compound	space group	case	method	remark	result
orthorhombic titanium silicide (TiSi)	Pnma	Cu solute, chemical potentials bounded by the elemental phases or spontaneous vacancy formation, competing compounds not considered	PBEsol on r2SCAN geometries	the same calculation in r2SCAN missed its lab check; this route is in doubt	activation energy for Si-vacancy-mediated diffusion at equilibrium under Ti-rich conditions, referenced to the most stable site 4.20 eV; Si-rich equilibrium activation enthalpy of diffusion via V_Si, with its most stable site as the zero of energy 6.07 eV
cubic TiSrO$_3$	-	oxygen-site carbon	r2SCAN with HSE06 band edges	a charge may not be stable; an unsure finite-size correction; the host's gap is unsure	transition level ε(6+/4+) measured from the VBM 2.42 eV; transition level ε(6+/4+) measured down from the CBM 0.91 eV